DFT results

| compound | space group | system | method | remark | result |
|---|---|---|---|---|---|
| monoclinic ZrO2 | P21/c | Hf on Zr's site next to Mg on Zr's site, charge -2 | r2SCAN | - | mean Bader charge per atom for 2 O atoms lying 1.4 Å from the defect center -1.37 e; net Bader charge of one oxygen atom located 2.4 Å from the centre of the defect -1.32 e; net Bader charge of one oxygen atom located 2.5 Å from the centre of the defect -1.30 e; mean Bader charge per atom for 2 O atoms lying 2.9 Å from the defect center -1.37 e; net Bader charge of one oxygen atom located 3.0 Å from the centre of the defect -1.36 e; net Bader charge of one oxygen atom located 3.2 Å from the centre of the defect -1.35 e |
| β-Ga2O3 | C2/m | Hf on Ga's site next to Zn on Ga's site, charge 0, on the Ga site with 6 O at 1.94 to 2.07 Å | r2SCAN | - | net Bader charge of one oxygen atom located 1.3 Å from the centre of the defect -1.29 e; net Bader charge of one oxygen atom located 1.6 Å from the centre of the defect -1.32 e; net Bader charge of one oxygen atom located 2.4 Å from the centre of the defect -1.29 e; net Bader charge of one oxygen atom located 2.5 Å from the centre of the defect -1.30 e; net Bader charge of one oxygen atom located 2.6 Å from the centre of the defect -1.31 e; net Bader charge of one oxygen atom located 2.7 Å from the centre of the defect -1.34 e |
| monoclinic HfO₂ | - | Cu–Ca defect pair (Cuᵢ–Ca_Hf), charge -3, atom: O with 2 Hf at 2.05 to 2.06 Å, 1 Cu at 2.07 Å, 1 Ca at 2.28 Å and 1 O at 2.51 Å, 2.1 Å from the defect | r2SCAN | - | QTAIM atomic charge of O in the ground state -1.27 e; Bader charge difference Δq of O (defective minus pristine crystal) 0.03 e |
| low-cristobalite SiO₂ (101) facet terminated by single silanols at 4.9/nm² | - | O atom (in H2IO3Si; bonded to 2 O) of the adsorbed product of the step O-SiH2I* + O3 → O-SiHI(OOOH)* (earlier: SiH2I2 binds at O-H and loses I as HI), coverage 0.61 × 10¹⁴ cm⁻² | r²SCAN on r²SCAN+rVV10 geometries | the product may have lower forms | Q_Bader of O (ground state) -0.02 e |